| Formula | System | Method | Remark | ⁶⁷Zn HFC tensor eigenvalue of least magnitude [MHz] | Middle ⁶⁷Zn A-tensor principal value (ordered by magnitude) [MHz] | Principal component of A(⁶⁷Zn) with the largest absolute value [MHz] |
|---|---|---|---|---|---|---|
| wurtzite zinc(II) oxide | Na-vacancy pair (Na(Zn)–V(O)), charge 0, spin 1/2, about Cs symmetry, nucleus: Zn with 3 O at 1.93 to 1.94 Å, with the most spin, mean of 2 alike | HSE06 | this charge is never the stable one; the isotropic part lacks core polarization | 101 | 101 | 122 |